Computed values

| Formula | Symmetry | Functional | Hole effective mass in the ab plane [m₀] | Hole mass parallel to the c-axis [m₀] |
|---|---|---|---|---|
| MgHgSn₂P₄ | I4̄, no. 82 | r2SCAN+rVV10 | 0.53 | 0.51 |